{"formula": "CuP₂O₆ (copper metaphosphate)", "sg": "C2/c, monoclinic", "xc": "DFT (r2SCAN)", "mean Bader basin volume (Cu) [Å³]": 9.4, "mean Bader basin volume (P) [Å³]": 2.9, "mean Bader basin volume (O) [Å³]": 15.2}
{"formula": "Ba₆PtAg₃", "sg": "P2₁/c, monoclinic", "xc": "DFT (r2SCAN)", "mean Bader basin volume (Ba) [Å³]": 37.9, "mean Bader basin volume (Pt) [Å³]": 44.1, "mean Bader basin volume (Ag) [Å³]": 51.8}
{"formula": "RbNaLi₆Si₂O₈", "sg": "C2/m, monoclinic", "xc": "DFT (r2SCAN)", "mean Bader basin volume (Rb) [Å³]": 22.0, "mean Bader basin volume (Na) [Å³]": 8.0, "mean Bader basin volume (Li) [Å³]": 3.0, "mean Bader basin volume (Si) [Å³]": 2.8, "mean Bader basin volume (O) [Å³]": 17.2}
{"formula": "LiCaTiF6", "sg": "Cc", "xc": "r2SCAN+U", "mean Bader basin volume (Li) [Å³]": 2.9, "mean Bader basin volume (Ca) [Å³]": 12.0, "mean Bader basin volume (Ti) [Å³]": 8.0, "mean Bader basin volume (F) [Å³]": 15.1}
{"formula": "Mg₆Cu₂Al", "sg": "Immm, orthorhombic", "xc": "DFT (r2SCAN)", "mean Bader basin volume (Mg) [Å³]": 8.4, "mean Bader basin volume (Cu) [Å³]": 37.5, "mean Bader basin volume (Al) [Å³]": 45.6}
{"formula": "RbNbI₆", "sg": "C2/c, monoclinic", "xc": "r2SCAN+rVV10", "mean Bader basin volume (Rb) [Å³]": 30.9, "mean Bader basin volume (Nb) [Å³]": 14.2, "mean Bader basin volume (I) [Å³]": 44.8}
{"formula": "Y₃Zn₂", "sg": "P4/mmm, tetragonal", "xc": "DFT (r2SCAN)", "mean Bader basin volume (Y) [Å³]": 22.0, "mean Bader basin volume (Zn) [Å³]": 28.4}
{"formula": "ScPt₂Si₃", "sg": "C2/m, monoclinic", "xc": "DFT (r2SCAN)", "mean Bader basin volume (Sc) [Å³]": 11.3, "mean Bader basin volume (Pt) [Å³]": 23.8, "mean Bader basin volume (Si) [Å³]": 13.1}
{"formula": "Mg₅Au₄Al₄", "sg": "I4/m, tetragonal", "xc": "DFT (r2SCAN)", "mean Bader basin volume (Mg) [Å³]": 6.9, "mean Bader basin volume (Au) [Å³]": 39.7, "mean Bader basin volume (Al) [Å³]": 11.3}
{"formula": "SnAs₂Te₄", "sg": "Cmcm, orthorhombic", "xc": "r2SCAN+rVV10", "mean Bader basin volume (Sn) [Å³]": 27.0, "mean Bader basin volume (As) [Å³]": 20.5, "mean Bader basin volume (Te) [Å³]": 34.1}
{"formula": "Na2PtI6", "sg": "R-3", "xc": "r2SCAN+rVV10", "mean Bader basin volume (Na) [Å³]": 10.3, "mean Bader basin volume (Pt) [Å³]": 18.7, "mean Bader basin volume (I) [Å³]": 45.6}
{"formula": "C₈H₆ClNO₂", "sg": "P2₁2₁2₁, orthorhombic", "xc": "r2SCAN+rVV10", "mean Bader basin volume (C) [Å³]": 8.8, "mean Bader basin volume (H) [Å³]": 5.5, "mean Bader basin volume (O) [Å³]": 15.9, "mean Bader basin volume (N) [Å³]": 13.2, "mean Bader basin volume (Cl) [Å³]": 29.4}
{"formula": "CrPd6Ga", "sg": "P4/mmm", "xc": "DFT (r2SCAN)", "mean Bader basin volume (Cr) [Å³]": 10.7, "mean Bader basin volume (Pd) [Å³]": 15.8, "mean Bader basin volume (Ga) [Å³]": 11.9}
{"formula": "CaPb₂SnCl₈", "sg": "P2/m, monoclinic", "xc": "r2SCAN+rVV10", "mean Bader basin volume (Ca) [Å³]": 13.4, "mean Bader basin volume (Pb) [Å³]": 24.2, "mean Bader basin volume (Sn) [Å³]": 22.6, "mean Bader basin volume (Cl) [Å³]": 34.0}
{"formula": "LaNi2Ge2", "sg": "P4/nmm", "xc": "DFT (r2SCAN)", "mean Bader basin volume (La) [Å³]": 20.4, "mean Bader basin volume (Ni) [Å³]": 14.6, "mean Bader basin volume (Ge) [Å³]": 17.9}
{"formula": "TaNb₃Ni₂", "sg": "Fmm2, orthorhombic", "xc": "DFT (r2SCAN)", "mean Bader basin volume (Ta) [Å³]": 17.1, "mean Bader basin volume (Nb) [Å³]": 15.9, "mean Bader basin volume (Ni) [Å³]": 14.3}
{"formula": "RbSnP", "sg": "P63mc", "xc": "r2SCAN+rVV10", "mean Bader basin volume (Rb) [Å³]": 28.9, "mean Bader basin volume (Sn) [Å³]": 33.0, "mean Bader basin volume (P) [Å³]": 30.8}
{"formula": "Li₃Mg₂MoO₆", "sg": "C2/m, monoclinic", "xc": "r2SCAN+U", "mean Bader basin volume (Li) [Å³]": 3.0, "mean Bader basin volume (Mg) [Å³]": 4.4, "mean Bader basin volume (Mo) [Å³]": 9.1, "mean Bader basin volume (O) [Å³]": 14.0}
{"formula": "TlCuCr4Se8", "sg": "F-43m", "xc": "DFT (r2SCAN)", "mean Bader basin volume (Tl) [Å³]": 25.2, "mean Bader basin volume (Cu) [Å³]": 16.4, "mean Bader basin volume (Cr) [Å³]": 10.9, "mean Bader basin volume (Se) [Å³]": 27.5}
{"formula": "Yb3Ir3Ga8", "sg": "Immm", "xc": "DFT (r2SCAN)", "mean Bader basin volume (Yb) [Å³]": 15.6, "mean Bader basin volume (Ir) [Å³]": 21.6, "mean Bader basin volume (Ga) [Å³]": 17.2}
{"formula": "Sc₆C₂O₃N", "sg": "C2/m, monoclinic", "xc": "DFT (r2SCAN)", "mean Bader basin volume (Sc) [Å³]": 9.1, "mean Bader basin volume (C) [Å³]": 15.7, "mean Bader basin volume (O) [Å³]": 13.2, "mean Bader basin volume (N) [Å³]": 14.1}
{"formula": "RbZn₁₃", "sg": "Fm3̄c, cubic", "xc": "DFT (r2SCAN)", "mean Bader basin volume (Rb) [Å³]": 22.6, "mean Bader basin volume (Zn) [Å³]": 15.8}
{"formula": "Ti5CuBi3", "sg": "P63/mcm", "xc": "DFT (r2SCAN)", "mean Bader basin volume (Ti) [Å³]": 12.5, "mean Bader basin volume (Cu) [Å³]": 17.8, "mean Bader basin volume (Bi) [Å³]": 29.3}
{"formula": "La₆Al₂N", "sg": "Fm3̄m, cubic", "xc": "DFT (r2SCAN)", "mean Bader basin volume (La) [Å³]": 27.7, "mean Bader basin volume (Al) [Å³]": 39.3, "mean Bader basin volume (N) [Å³]": 13.1}
{"formula": "La₁₂MgAl₃", "sg": "P4/mmm, tetragonal", "xc": "DFT (r2SCAN)", "mean Bader basin volume (La) [Å³]": 30.6, "mean Bader basin volume (Mg) [Å³]": 30.0, "mean Bader basin volume (Al) [Å³]": 36.6}
{"formula": "Bi5O7F", "sg": "P-1", "xc": "r2SCAN+rVV10", "mean Bader basin volume (Bi) [Å³]": 21.0, "mean Bader basin volume (O) [Å³]": 14.2, "mean Bader basin volume (F) [Å³]": 16.4}
{"formula": "C₃H₁₀NO₅P", "sg": "P2₁/c, monoclinic", "xc": "r2SCAN+rVV10", "mean Bader basin volume (C) [Å³]": 7.4, "mean Bader basin volume (H) [Å³]": 4.0, "mean Bader basin volume (P) [Å³]": 4.5, "mean Bader basin volume (O) [Å³]": 18.0, "mean Bader basin volume (N) [Å³]": 12.8}
{"formula": "Sc₃NiPd₂Al₃", "sg": "P6̄2m, hexagonal", "xc": "DFT (r2SCAN)", "mean Bader basin volume (Sc) [Å³]": 11.1, "mean Bader basin volume (Ni) [Å³]": 26.2, "mean Bader basin volume (Pd) [Å³]": 27.9, "mean Bader basin volume (Al) [Å³]": 12.3}
{"formula": "Cd₂Ru(CN)₆ (cadmium hexacyanoruthenate(II))", "sg": "P3̄1m, trigonal", "xc": "DFT (r2SCAN)", "mean Bader basin volume (Cd) [Å³]": 15.2, "mean Bader basin volume (Ru) [Å³]": 12.8, "mean Bader basin volume (C) [Å³]": 11.2, "mean Bader basin volume (N) [Å³]": 19.0}
{"formula": "LiCaGaN2", "sg": "P21/c", "xc": "DFT (r2SCAN)", "mean Bader basin volume (Li) [Å³]": 3.0, "mean Bader basin volume (Ca) [Å³]": 11.8, "mean Bader basin volume (Ga) [Å³]": 10.2, "mean Bader basin volume (N) [Å³]": 16.8}
{"formula": "Ca₃Rh₂Ga₉", "sg": "Immm, orthorhombic", "xc": "DFT (r2SCAN)", "mean Bader basin volume (Ca) [Å³]": 13.3, "mean Bader basin volume (Rh) [Å³]": 20.9, "mean Bader basin volume (Ga) [Å³]": 19.1}
{"formula": "La₆RuPdPt₂", "sg": "R3, rhombohedral", "xc": "DFT (r2SCAN)", "mean Bader basin volume (La) [Å³]": 29.0, "mean Bader basin volume (Ru) [Å³]": 31.9, "mean Bader basin volume (Pd) [Å³]": 32.4, "mean Bader basin volume (Pt) [Å³]": 34.2}